We ran rev-vdW-DF2 on Ti(N(CH3)2)2 adsorbed on Si-terminated C54-TiSi2(111) and found that its minimum bond length from adsorbed-species titanium to surface silicon is 2.55 angstrom, its shortest adsorbate-surface Ti-Ti bond length is 2.69 angstrom, its minimum bond length from adsorbed-species nitrogen to surface silicon is 1.87 angstrom, its largest Ti-N bond length inside the adsorbate is 2.29 angstrom and its largest C-N bond length inside the adsorbate is 1.48 angstrom.